vacuum-separated HfO2 (100) slab containing 6 cation planes and constructed from the non-centrosymmetric orthorhombic structure (space group Pca2_1), polar axis [001], bare (1×2) slab, 1 Ba on Hf sites and 1 oxygen vacancy per 51 Å², dopants in the 2nd cation layer
functional: LDA on r2SCAN+rVV10 geometries
remark: the same calculation in r2SCAN+rVV10 missed its lab check; includes a lasting rearrangement of the host
E_seg of Ba referenced to the middle of the film, negative = favorable: -0.931 eV per Ba